Simulation summary

compound; symmetry; case; experiment; functional; remark; result
Hf4ZrC4N; R3m; -; -; DFT-PBE; -; electronic DOS in a window of about ±0.2 eV centered on the Fermi energy 0.157 states/eV per atom
Hf3V2N5; R-3m; -; -; DFT-PBEsol; -; electronic DOS in a window of about ±0.2 eV centered on the Fermi energy 0.474 states/eV per atom
ordered Zr0.5Ti0.5Si; Pmn2_1; -; -; DFT-PBE; -; electronic DOS in a window of about ±0.2 eV centered on the Fermi energy 0.306 states/eV per atom
ordered Si0.5Sn0.5; P6_3/mmc; -; -; SCAN; -; "electronic DOS in a window of about ±0.2 eV centered on the Fermi energy 0.471 states/eV per atom; Fermi velocity averaged over the Fermi surface 10.66 10⁵ m/s"
Ta2Nb2VN5; C2/m; -; -; LAK; -; electronic DOS in a window of about ±0.2 eV centered on the Fermi energy 0.436 states/eV per atom
Nb3CN2; P-3m1; +2.4% biaxial strain in the (0001) plane, other dimensions held; -; DFT-PBEsol; -; "electronic DOS in a window of about ±0.2 eV centered on the Fermi energy 0.491 states/eV per atom; strain energy Es 25.97 meV/atom; average in-plane stress (σxx + σyy)/2 (tensile > 0) 15.67 GPa"
ordered Sn0.5Ge0.5Te2; P-3m1; -; -; DFT (LDA); doubtful; electronic DOS in a window of about ±0.2 eV centered on the Fermi energy 0.728 states/eV per atom
bismuth arsenide (BiAs6); C2/m; -; -; DFT-PBEsol; -; electronic DOS in a window of about ±0.2 eV centered on the Fermi energy 0.458 states/eV per atom
NbSi3C2Ge2; Amm2; at 5 GPa; -; DFT-PBE; -; electronic DOS in a window of about ±0.2 eV centered on the Fermi energy 0.315 states/eV per atom
hafnium tantalum silicide (HfTaSi2); R-3m; +2% uniaxial deformation along [11-20]; -; DFT-PBEsol; -; "electronic DOS in a window of about ±0.2 eV centered on the Fermi energy 0.542 states/eV per atom; Fermi velocity averaged over the Fermi surface 4.716 10⁵ m/s; strain energy Es 1.904 meV/atom; uniaxial stress σ (positive in tension) 1.857 GPa"
Mo-Re-Zn-Al compound Mo2Re2ZnAl; Cm; -; -; DFT-r2SCAN; -; electronic DOS in a window of about ±0.2 eV centered on the Fermi energy 0.532 states/eV per atom
ψ-Au3In2; -; (0001) biaxial strain, ε∥ = +2%, ε⊥ = 0; -; DFT-PBE; -; "electronic DOS in a window of about ±0.2 eV centered on the Fermi energy 0.306 states/eV per atom; average in-plane stress (σxx + σyy)/2 (tensile > 0) 3.164 GPa"
Fe-Co compound FeCo; Pm-3m; -; ordered moment 2.9 μB (for Fe, ordered alloy, neutron diffraction and magnetometer); DFT-r2SCAN; -; "electronic DOS in a window of about ±0.2 eV centered on the Fermi energy 0.369 states/eV per atom; spin polarisation in the vicinity of the Fermi level -24.63 %; largest atomic spin magnetic moment 3.044 μB"
tantalum vanadium nitride (Ta2VN3); P-6; -1.5% (0001) biaxial strain; -; DFT (LDA); doubtful; electronic DOS in a window of about ±0.2 eV centered on the Fermi energy 0.181 states/eV per atom
BaPt5; P6/mmm; -1.5% biaxial strain in the (0001) plane; -; DFT-PBEsol; -; electronic DOS in a window of about ±0.2 eV centered on the Fermi energy 0.624 states/eV per atom
Nb4SiCN2; C2/m; +4.5% biaxial strain in the (001) plane, other dimensions held; -; DFT (LDA); -; "electronic DOS in a window of about ±0.2 eV centered on the Fermi energy 0.394 states/eV per atom; strain energy Es 89.80 meV/atom; average in-plane stress (σxx + σyy)/2 (tensile > 0) 22.01 GPa"
HfPtSe2Te2; P2/m; -; -; r²SCAN+rVV10; -; electronic DOS in a window of about ±0.2 eV centered on the Fermi energy 0.151 states/eV per atom
Ag-Ni compound Ag2Ni3; R-3m; -; -; AM05; -; "electronic DOS in a window of about ±0.2 eV centered on the Fermi energy 1.873 states/eV per atom; largest atomic spin magnetic moment 0.002 μB"
B19 TiPd; Pmma; -; -; revPBE; -; "electronic DOS in a window of about ±0.2 eV centered on the Fermi energy 1.203 states/eV per atom; Fermi velocity averaged over the Fermi surface 2.853 10⁵ m/s"
PtNiGeSi; Pmc2_1; +0.75% shear deformation between [001] and [100]; -; DFT-PBE; -; electronic DOS in a window of about ±0.2 eV centered on the Fermi energy 0.256 states/eV per atom
calcium zinc antimonide (CaZn2Sb2); I4/mmm; at 4 GPa; -; revPBE; -; electronic DOS in a window of about ±0.2 eV centered on the Fermi energy 0.300 states/eV per atom
titanium silicide (TiSi2); Fm-3m; -; -; DFT-PBE; -; "electronic DOS in a window of about ±0.2 eV centered on the Fermi energy 1.041 states/eV per atom; Fermi velocity averaged over the Fermi surface 3.704 10⁵ m/s; spin polarisation in the vicinity of the Fermi level 20.19 %; largest atomic spin magnetic moment 0.347 μB"
potassium yttrium gallium antimonide (KYGa2Sb2); Pmm2; at 3 GPa; -; DFT (LDA); -; electronic DOS in a window of about ±0.2 eV centered on the Fermi energy 0.323 states/eV per atom
Au-Cu-Ni-Sn compound AuCuNiSn; F-43m; -; -; r²SCAN+rVV10; -; "electronic DOS in a window of about ±0.2 eV centered on the Fermi energy 0.436 states/eV per atom; Fermi velocity averaged over the Fermi surface 7.577 10⁵ m/s"